First-principles data

the aqueous cleavage of the Si-O bond of Si(CH3)2(OH)-OSiH3 (a cluster model of a low-k organosilicate) by HF with H3O⁺, 3 further explicit waters, etchant at 1 mol/L, its parts already together, direct path with no adduct | ωB97M-V/SMD//B3LYP-D4 (remark: this method missed its lab check) | transition-state electronic energy relative to separated reactants, Si-F bond making, Si-O scission and 2 H transfers: 29.5 kJ/mol
aqueous oxidation of the Si-H bond of Si-H at a corner of a ten-atom cage cut from silicon and capped with H, as on a (111) face (a cluster model of silicon) by H2O2 with HCl, 3 extra explicit H2O, preassociated etchant at 1 mol/L, concerted oxidation | ωB97M-V/SMD//B3LYP-D4 (remark: this method missed its lab check; probably too high, as this functional overestimates saddles with a long O-O bond) | electronic energy of the transition state relative to the separated reactants (Si-O forms, H-O forms, Si-H breaks, O-O breaks and 2 H transfers): 96.2 kJ/mol